Calculated properties

r²SCAN on HSE06 geometries gives a vanadium dopant on an Al site in corundum (Al2O3) (charge -1, spin 3/2, about C3 symmetry, nucleus: V with 6 O at 2.03 to 2.08 Å, part of the defect and with the most spin) (remark: not checked against measurements) a CQ(⁵¹V) of -0.62 MHz.

HSE06 predicts that a vanadium dopant on a La site in A-type La2O3 (charge 0, spin 1, about C3v symmetry, nucleus: V with 4 O at 1.91 to 1.97 Å, part of the defect and with the most spin) (remark: not checked against measurements) has a CQ(⁵¹V) of 1.45 MHz and an EFG asymmetry parameter η of 0.00.

DD-PBE0 on HSE06 geometries gives vanadium (V, which isn't a vacancy) on B's site in BN [F-43m] (charge 0, spin 1, about Td symmetry, nucleus: V with 4 N at 1.83 Å, part of the defect and with the most spin) (remark: not checked against measurements) a CQ(⁵¹V) of 0.00 MHz.